## the reaction NH* → H* + N* on Al-terminated Ni2Al3(10-11)
harmonic transition-state theory on RPBE//rev-vdW-DF2 results
log10 of the forward rate constant in s⁻¹ (200 °C): -0.4
log10 of the forward rate constant in s⁻¹ (300 °C): 2.0
log10 of the forward rate constant in s⁻¹ (400 °C): 3.7
log10 of the backward rate constant in s⁻¹ (300 °C, per site at unit coverages): -2.6

## H abstraction from adsorbed AlH$_3$(N(CH$_3$)$_3$) to give adsorbed AlH$_2$(N(CH$_3$)$_3$) and adsorbed H on Ru(0001) with 5.9 Cl nm⁻² preadsorbed, surface cell area 1.02 nm²
harmonic transition-state theory on RPBE//rev-vdW-DF2 results
remark: no saddle, as the path falls straight to the products; may be too fast, as any rise to the separated fragments isn't counted
log10 of the forward rate constant in s⁻¹ (200 °C): 12.5
log10 of the forward rate constant in s⁻¹ (300 °C): 12.4
log10 of the forward rate constant in s⁻¹ (400 °C): 12.4
log10 of the reaction probability per collision from the gas (300 °C, if the layer doesn't block it): 0.0

## SiCl$_2$N(C(CH$_3$)(NCH$_3$))(CH$_3$)* → SiClN(C(CH$_3$)(NCH$_3$))(CH$_3$)* + Cl* over NiSi(010), Ni/Si termination, axes b < a < c
harmonic transition-state theory on optB88-vdW//rev-vdW-DF2 results
remark: the same calculation in rev-vdW-DF2 missed its lab check on barriers
log10 of the forward rate constant in s⁻¹ (200 °C): 11.4
log10 of the forward rate constant in s⁻¹ (300 °C): 11.7
log10 of the forward rate constant in s⁻¹ (400 °C): 11.8
log10 of the backward rate constant in s⁻¹ (300 °C, per site at unit coverages): 8.0

## Rh(CH$_2$CHCH$_2$)$_3$* + O* → Rh(CH$_2$CHCH$_2$)$_2$(CH$_2$CHCH)* + OH* on Rh(211) predosed to 7.9 O per nm², surface cell area 1.78 nm²
harmonic transition-state theory on optB88-vdW//rev-vdW-DF2 results
remark: the same calculation in rev-vdW-DF2 missed its lab check on clean surfaces' barriers; the layer rearranges into a higher form than its reference, and a lower one may exist; the barrier may be far too high, as the path may not begin at the reactant's lowest pose; may be too fast, as any rise to the separated fragments isn't counted
log10 of the forward rate constant in s⁻¹ (200 °C, per site at unit coverages): -2.4
log10 of the forward rate constant in s⁻¹ (300 °C, per site at unit coverages): 0.3
log10 of the forward rate constant in s⁻¹ (400 °C, per site at unit coverages): 2.2

## reaction SiH3N(CH3)2* → SiH2N(CH3)2* + H* on Si-terminated tetragonal MoSi2(112) precovered with 3.6 (Cp) per nm², surface cell area 1.65 nm²
harmonic transition-state theory on rev-vdW-DF2 results
remark: this method missed its lab check on clean surfaces' barriers; the layer rearranges into a higher form than its reference, and a lower one may exist; the search may have missed a lower arrangement of the layer; may be too fast, as any rise to the separated fragments isn't counted
log10 of the forward rate constant in s⁻¹ (200 °C): -1.6
log10 of the forward rate constant in s⁻¹ (300 °C): 0.4
log10 of the forward rate constant in s⁻¹ (400 °C): 1.9
log10 of the reaction probability per collision from the gas (300 °C, if the layer doesn't block it): -13.0

## reaction ZrCp2Cl2* + H* → ZrCpCl2* + CpH* on Si-terminated ZrSi2(021) (axes c < a < b)
harmonic transition-state theory on r²SCAN+rVV10//rev-vdW-DF2 results
remark: the same calculation in rev-vdW-DF2 missed its lab check on barriers; the barrier may be far too high, as the path may not begin at the reactant's lowest pose; DFT didn't follow the whole path
log10 of the forward rate constant in s⁻¹ (200 °C, per site at unit coverages): -3.7
log10 of the forward rate constant in s⁻¹ (300 °C, per site at unit coverages): -0.7
log10 of the forward rate constant in s⁻¹ (400 °C, per site at unit coverages): 1.4
log10 of the backward rate constant in s⁻¹ (300 °C, per site at unit coverages): -7.9

## H-transfer step from adsorbed CHCHCHCC to the Ir(100) surface, CHCHCHCC* → CCHCHCC* + H*
harmonic transition-state theory on optB88-vdW//rev-vdW-DF2 results
remark: the same calculation in rev-vdW-DF2 missed its lab check on barriers
log10 of the forward rate constant in s⁻¹ (200 °C): 3.4
log10 of the forward rate constant in s⁻¹ (300 °C): 5.3
log10 of the forward rate constant in s⁻¹ (400 °C): 6.7
log10 of the backward rate constant in s⁻¹ (300 °C, per site at unit coverages): 6.3

## reaction Ni(CH2CHCH2)(Cp)* → Ni(cyclo[CCHCHCHCH])(CH2CHCH2)* + H* on Al/Ni-terminated NiAl(110) precovered with 22.4 Ni per nm², surface cell area 0.94 nm²
harmonic transition-state theory on RPBE//rev-vdW-DF2 results
remark: the surface itself rearranges; may include the slab's own magnetism; the program warned about an electronic state; an adsorbate's ring lies on the surface, and has nearly left its metal; an adsorbed state may be short-lived; the barrier may be too high, as the path starts above the reactants' lowest state; only an estimate, as no saddle converged; may be too fast, as any rise to the separated fragments isn't counted
log10 of the forward rate constant in s⁻¹ (200 °C): -0.2
log10 of the forward rate constant in s⁻¹ (300 °C): 2.2
log10 of the forward rate constant in s⁻¹ (400 °C): 3.8

## SiH$_2$Cl$_2$* dissociation into SiHCl$_2$* and H* on Si-terminated Mo$_3$Si(110) with 7.4 preadsorbed Br atoms per nm², surface cell area 1.35 nm²
harmonic transition-state theory on optB88-vdW//rev-vdW-DF2 results
remark: the same calculation in rev-vdW-DF2 missed its lab check on clean surfaces' barriers; the saddle has no imaginary mode on a rigid slab; the layer rearranges into a higher form than its reference, and a lower one may exist
log10 of the forward rate constant in s⁻¹ (200 °C): -2.0
log10 of the forward rate constant in s⁻¹ (300 °C): 0.4
log10 of the forward rate constant in s⁻¹ (400 °C): 2.0
log10 of the reaction probability per collision from the gas (300 °C, if the layer doesn't block it): -12.3

## reaction Hf(NH2)Cp2Cl* → Hf(NH2)Cp2* + Cl* on Hf/N-terminated HfN(100)
harmonic transition-state theory on r²SCAN+rVV10//rev-vdW-DF2 results
remark: the same calculation in rev-vdW-DF2 missed its lab check on barriers
log10 of the forward rate constant in s⁻¹ (200 °C): 10.4
log10 of the forward rate constant in s⁻¹ (300 °C): 10.7
log10 of the forward rate constant in s⁻¹ (400 °C): 11.0

## decomposition of adsorbed CHCHCH to adsorbed C$_2$H$_2$ and adsorbed CH on the Pt(111) surface
harmonic transition-state theory on optB88-vdW//rev-vdW-DF2 results
remark: the same calculation in rev-vdW-DF2 missed its lab check on barriers
log10 of the forward rate constant in s⁻¹ (200 °C): 1.9
log10 of the forward rate constant in s⁻¹ (300 °C): 3.9
log10 of the forward rate constant in s⁻¹ (400 °C): 5.4
log10 of the backward rate constant in s⁻¹ (300 °C, per site at unit coverages): -0.2

## elementary step Al(CH$_3$)ClI* → Al(CH$_3$)Cl* + I* on D0₂₃-type ZrAl$_3$(110) with Al termination
harmonic transition-state theory on optB88-vdW//rev-vdW-DF2 results
remark: the same calculation in rev-vdW-DF2 missed its lab check on barriers; no saddle, as the path falls straight to the products
log10 of the forward rate constant in s⁻¹ (200 °C): 12.9
log10 of the forward rate constant in s⁻¹ (300 °C): 12.8
log10 of the forward rate constant in s⁻¹ (400 °C): 12.7
log10 of the backward rate constant in s⁻¹ (300 °C, per site at unit coverages): 11.1
log10 of the reaction probability per collision from the gas (300 °C): 0.0

## the reaction Al(CH3)3* → Al(CH3)2* + CH3* on Mo(110) precovered with 2.9 (CH3)3CN per nm², 1.75 nm² cell
harmonic transition-state theory on RPBE//rev-vdW-DF2 results
remark: an adsorbed state may be short-lived; may be too fast, as any rise to the separated fragments isn't counted; the reactant is unbound in this method, so this means little
log10 of the forward rate constant in s⁻¹ (200 °C): 12.3
log10 of the forward rate constant in s⁻¹ (300 °C): 12.4
log10 of the forward rate constant in s⁻¹ (400 °C): 12.4

## Al(CH₃CH(CH₂)CH₃)3* + RuF₅* → Al(CH₃CH(CH₂)CH₃)3F* + RuF₄* on the Al/Ru-terminated RuAl(110) surface
harmonic transition-state theory on RPBE//rev-vdW-DF2 results
remark: close to its periodic image, so may depend on the cell's size; further bonds break past the saddle
log10 of the forward rate constant in s⁻¹ (200 °C, per site at unit coverages): 4.1
log10 of the forward rate constant in s⁻¹ (300 °C, per site at unit coverages): 5.5
log10 of the forward rate constant in s⁻¹ (400 °C, per site at unit coverages): 6.4
log10 of the backward rate constant in s⁻¹ (300 °C, per site at unit coverages): -2.2

## SiCH₃* → CH₃* + Si* on the Co/Si-terminated CoSi₂(110) surface
harmonic transition-state theory on RPBE//rev-vdW-DF2 results
log10 of the forward rate constant in s⁻¹ (200 °C): -5.2
log10 of the forward rate constant in s⁻¹ (300 °C): -2.1
log10 of the forward rate constant in s⁻¹ (400 °C): 0.1
log10 of the backward rate constant in s⁻¹ (300 °C, per site at unit coverages): 5.4

## reaction Ti(N(CH3)2)2Cl2* → Ti(N(CH3)2)Cl2* + N(CH3)2* on Si-terminated C54-TiSi2(111) precovered with 8.8 Si per nm², surface cell area 1.36 nm²
harmonic transition-state theory on optB88-vdW//rev-vdW-DF2 results
remark: the same calculation in rev-vdW-DF2 missed its lab check on clean surfaces' barriers; DFT didn't follow the whole path; may be too fast, as any rise to the separated fragments isn't counted
log10 of the forward rate constant in s⁻¹ (200 °C): 8.6
log10 of the forward rate constant in s⁻¹ (300 °C): 9.2
log10 of the forward rate constant in s⁻¹ (400 °C): 9.6
log10 of the reaction probability per collision from the gas (300 °C): -2.2

## AlH(CH$_3$)$_2$* dissociation into Al(CH$_3$)$_2$* and H* on Al-terminated Al$_3$Ta(110) with 8.6 preadsorbed Cl atoms per nm², surface cell area 1.4 nm²
harmonic transition-state theory on r²SCAN+rVV10//rev-vdW-DF2 results
remark: the same calculation in rev-vdW-DF2 missed its lab check on clean surfaces' barriers; the surface itself rearranges; the layer rearranges into a lower form than its reference; the layer has a lower arrangement that the search missed; counts from the reactant's rearranged layer; may include a further rebuilding of the surface; the barrier may be too low, as DFT didn't follow the whole path
log10 of the forward rate constant in s⁻¹ (200 °C): 12.4
log10 of the forward rate constant in s⁻¹ (300 °C): 12.6
log10 of the forward rate constant in s⁻¹ (400 °C): 12.7

## CH₃CNC(CH₂)CH₂* → CH₃CNC(CH)CH₂* + H* on Al/Cu-terminated θ-CuAl₂(101)
harmonic transition-state theory on r²SCAN+rVV10//rev-vdW-DF2 results
remark: the same calculation in rev-vdW-DF2 missed its lab check on barriers; the surface itself rearranges
log10 of the forward rate constant in s⁻¹ (200 °C): -2.3
log10 of the forward rate constant in s⁻¹ (300 °C): 0.3
log10 of the forward rate constant in s⁻¹ (400 °C): 2.2
log10 of the backward rate constant in s⁻¹ (300 °C, per site at unit coverages): 4.6

## Ni(CH$_2$CHCH$_2$)$_2$(ads) → Ni(CH$_2$CHCH$_2$)(CH$_2$CHCH)(ads) + H(ads) on Ni-terminated δ-Ni$_2$Si(100) (axes b < a < c)
harmonic transition-state theory on RPBE//rev-vdW-DF2 results
log10 of the forward rate constant in s⁻¹ (200 °C): 5.5
log10 of the forward rate constant in s⁻¹ (300 °C): 6.8
log10 of the forward rate constant in s⁻¹ (400 °C): 7.7

## elementary step CH$_2$* → CH* + H* on RhAl(110) (Al/Rh termination, Al(CH$_3$) precoverage 5.9 nm⁻²), surface cell area 1.01 nm²
harmonic transition-state theory on r²SCAN+rVV10//rev-vdW-DF2 results
remark: the same calculation in rev-vdW-DF2 missed its lab check on clean surfaces' barriers; the surface itself rearranges; only an estimate, as no saddle converged
log10 of the forward rate constant in s⁻¹ (200 °C): -3.8
log10 of the forward rate constant in s⁻¹ (300 °C): -0.9
log10 of the forward rate constant in s⁻¹ (400 °C): 1.2